Computed values

r2SCAN+rVV10 run on Sr2Ca2Bi2O (I4/mmm) finished: vibrational contribution to the free energy at 50 K = 26 meV/atom, vibrational contribution to the free energy at 100 K = 20 meV/atom, vibrational contribution to the free energy at 200 K = -3 meV/atom, vibrational contribution to the free energy at 298 K = -38 meV/atom, vibrational contribution to the free energy at 600 K = -188 meV/atom, vibrational contribution to the free energy at 1000 K = -447 meV/atom
r2SCAN+rVV10 run on C4H3AgN2O (P21/c) finished: √⟨u²⟩ per Cartesian component for Ag at 298 K = 0.165 Å, √⟨u²⟩ per Cartesian component for C at 298 K = 0.131 Å, √⟨u²⟩ per Cartesian component for O at 298 K = 0.166 Å, √⟨u²⟩ per Cartesian component for N at 298 K = 0.131 Å, √⟨u²⟩ per Cartesian component for H at 298 K = 0.196 Å
r2SCAN run on ordered ZnSe0.5S0.5 (R3m) finished: elastic stiffness C11 = 123 GPa, elastic stiffness C12 = 49.0 GPa, elastic stiffness C13 = 41.1 GPa, elastic stiffness C33 = 133 GPa, elastic stiffness C44 = 28.2 GPa, elastic stiffness C14 = -11.9 GPa
r2SCAN run on trirutile-type magnesium tantalate finished: wavenumber of the highest-lying longitudinal polar phonon = 884 cm^-1
r2SCAN + SOC run on MgZn2N2 (P-3m1) (remark: The undoped crystal's own electrons and holes change the coefficient by 10 μV/K or more up to 10¹⁸ per cm³ at 600 K and up to 10¹⁹ at 900 K, and the second set's often at heavier doping and lower temperature too. Those values, of which some even have their sign reversed, hang on the gap, and on giving electrons and holes the same relaxation time. r2SCAN usually makes a gap too narrow. HSE06 gives these bands a gap of 1.45 eV) finished: σ/τ (undoped, 600 K) = 0.0073 ×10¹⁸ per Ω m s, σ/τ (undoped, 900 K) = 0.12 ×10¹⁸ per Ω m s
r2SCAN + SOC run on Ag2MgScF7 (Imm2), holes in the valence band (remark: The holes are so heavy that they may hop rather than move in bands, which the calculation assumes) finished: Seebeck coefficient S at room temperature and doping concentration 1e+18 cm⁻³ = 790 uV/K, Seebeck coefficient S at room temperature and doping concentration 1e+19 cm⁻³ = 592 uV/K, Seebeck coefficient S at room temperature and doping concentration 1e+20 cm⁻³ = 393 uV/K, Seebeck coefficient S at room temperature and doping concentration 1e+21 cm⁻³ = 194 uV/K
r2SCAN run on BaAg2HfSe4 (I222) finished: powder d_eff = 13.6 pm/V, maximum SHG coefficient d for parallel pump and harmonic polarizations = 18.6 pm/V, Miller's ratio = 0.069 pm/V
r2SCAN run on NiAuF (Pmn21), at 300 K finished: median mean free path Λ of thermal energy carriers = 6.3 nm, v_median of heat-carrying phonons = 1.5 km s⁻¹, median relaxation time of heat-carrying phonons = 4.6 ps
r2SCAN + SOC run on BaAs3 (C2/m), holes in the valence band (remark: The undoped crystal's own electrons and holes change the coefficient by 10 μV/K or more up to 10²⁰ per cm³ at 300 K, up to 10²⁰ at 600 K and up to 10²⁰ at 900 K, and the second set's often at heavier doping and lower temperature too. Those values, of which some even have their sign reversed, hang on the overlap, and on giving electrons and holes the same relaxation time. r2SCAN can close a real gap) finished: Seebeck coefficient S at T = 600 K and doping concentration 1e+18 cm⁻³ = -2 uV/K, Seebeck coefficient S at T = 600 K and doping concentration 1e+19 cm⁻³ = 1 uV/K, Seebeck coefficient S at T = 600 K and doping concentration 1e+20 cm⁻³ = 30 uV/K, Seebeck coefficient S at T = 600 K and doping concentration 1e+21 cm⁻³ = 20 uV/K
r2SCAN + SOC run on La3AlS6 (Cmc21), holes finished: Seebeck coefficient S at room temperature and doping concentration 1e+18 cm⁻³ = 576 uV/K, Seebeck coefficient S at room temperature and doping concentration 1e+19 cm⁻³ = 379 uV/K, Seebeck coefficient S at room temperature and doping concentration 1e+20 cm⁻³ = 191 uV/K, Seebeck coefficient S at room temperature and doping concentration 1e+21 cm⁻³ = 40 uV/K
r2SCAN+rVV10 run on In3PS3 (Pmn21) finished: average on-site IFC (In) = 158 N/m, average on-site IFC (P) = 183 N/m, average on-site IFC (S) = 124 N/m
r2SCAN + SOC run on ordered Ba1.5Sr0.5NF (Cm) (remark: The undoped crystal's own electrons and holes change the coefficient by 10 μV/K or more up to 10¹⁸ per cm³ at 900 K, and the second set's often at heavier doping and lower temperature too. Those values hang on the gap, and on giving electrons and holes the same relaxation time. r2SCAN usually makes a gap too narrow. HSE06 gives these bands a gap of 2.14 eV; The holes are so heavy that they may hop rather than move in bands, which the calculation assumes) finished: intrinsic charge-carrier density (ni, 900 K) = 9.9e+16 per cm³